With transition-state theory on rev-vdW-DF2//r2SCAN+rVV10 (no better than guessing on published processes), we obtain for the initial uptake of (cyclopentadienyl)tris(dimethylamido)hafnium after the inhibitor 3-hexyne (100 Pa; a layer with a one-molecule gap in each cell wherever it stays) on bare Ru(0001) versus amorphous HfO2 with 6.7 OH per nm² (precursor at 10 Pa) (remark: this method missed its lab check on sticking probabilities; first steps on ideal surfaces, not a film's selectivity; one patch of a glass that a learned potential made; this approach missed its lab check on selectivity; uptake on Ru(0001) is rough) an orders of magnitude by which uptake on Ru(0001) is faster than on HfO₂ at 150 °C of -15.4, an orders of magnitude by which uptake on Ru(0001) is faster than on HfO₂ at 250 °C of -14.5 and an orders of magnitude by which uptake on Ru(0001) is faster than on HfO₂ at 350 °C of -13.6.